amorphous Ni36Al24C40 (melt-quenched) was studied in PBEsol (remark: some light atoms bonded to each other; not fully relaxed; a learned potential made the glass), where its representative Al-to-nearest-Al distance equals 2.79 angstrom, its typical Al→Ni NN distance equals 2.39 angstrom, its typical Al→C NN distance equals 2.05 angstrom, its representative Ni-to-nearest-Ni distance equals 2.47 angstrom, its typical Ni→C NN distance equals 1.90 angstrom and its representative C-to-nearest-C distance equals 1.38 angstrom.